First-principles data

Within r²SCAN, BiO₈Pb₂U (space group No. 65) is found to have a states at Fermi level with spin-orbit coupling of 0.24 per eV per atom.
Al₃Sb₃Ti₁₀ (space group No. 189) was studied in r²SCAN, where its states at Fermi level with spin-orbit coupling equals 0.62 per eV per atom.
Within r2SCAN+rVV10, Ag₅Au₂Te₄ (space group No. 12) is found to have a states at Fermi level with spin-orbit coupling of 0.26 per eV per atom.
Tl2CuI2Cl2 (space group I4/mmm) was studied in r2SCAN+rVV10, where its states at Fermi level with spin-orbit coupling equals 0.26 per eV per atom.